Calculated properties

Within WC, VFeSb [P63/mmc] (+3% uniaxial strain along [1-100], other dimensions held) is found to have a calculated bandgap energy of 0.0 eV.
CdZn2S2Te [P3m1] was studied in TASK, where its directionally averaged hole effective mass (harmonic mean) equals 0.335 m0.
Within PET-OMAD-S (machine-learned potential), CdZnSeTe [R3m] (+1.6% biaxial strain in the (10-10) plane) is found to have a strain-induced change in total energy of 3.491 meV per atom and an average of the two in-plane principal stresses (tension taken as positive) of 1.252 GPa.
LiSc2TaO6 [R3] (+2.25% biaxial strain in the (0001) plane) was studied in HSE06 (remark: without LO-TO splitting), where its highest phonon wavenumber at q = 0 (without LO–TO splitting) equals 743 1/cm.
Within rMS-RPBEl, ZrWFe2 [P4/mmm] is found to have an E_f of 0.0 eV atom⁻¹.
BaCa2Mg [P4/mmm] was studied in r2SCAN+SOC, where its atomic volume equals 43 Å3/atom.
Within PET-OMAD-S (machine-learned potential), Ag2CdSiSe4 [I-42m] is found to have an E_f of -0.3 eV atom⁻¹.
Ca2Al2Se5 [P-3m1] (+0.5% biaxial strain in the (0001) plane) was studied in rVV10, where its strain-induced change in total energy equals 0.371 meV per atom and its average of the two in-plane principal stresses (tension taken as positive) equals 0.442 GPa.
ordered Rb0.5Li0.5Br [Immm] (+1.5% uniaxial strain along [100]) was studied in vdW-DF2, where its strain-induced change in total energy equals 0.444 meV per atom and its uniaxial stress (+ tensile, − compressive) equals 0.333 GPa.
Within Stillinger-Weber (force field), Zn6S3Se2Te [R3m] is found to have a G_H of 34.66 GPa, an isotropic Young's modulus in the Voigt–Reuss–Hill (VRH) scheme of 92.36 GPa, a single-crystal elastic constant C11 of 155.4 GPa, a single-crystal elastic constant C12 of 77.05 GPa, a single-crystal elastic constant C13 of 60.43 GPa and a single-crystal elastic constant C33 of 127.6 GPa.
Mg3SSe2 [P3m1] was studied in r2SCAN+D3(BJ)-ATM, where its lowest Γ-point phonon frequency excluding acoustic modes (imaginary reported as negative) equals 35.08 1/cm, its average high-frequency dielectric constant equals 4.092, its n_avg (long-wavelength limit, mean over directions) equals 2.023 and its birefringence (n_e − n_o) equals 0.022.
Cd3TeS2 [C2] was studied in r²SCAN, where its E_f equals -0.6 eV atom⁻¹.